Simulation summary

Re9Al8Si10 (I4mm)
functional: DFT-r2SCAN
elastic shear modulus: 172 GPa
E: 412 GPa

TaNi2Pd (Pmmn)
functional: DFT-r2SCAN
elastic shear modulus: 97 GPa
E: 256 GPa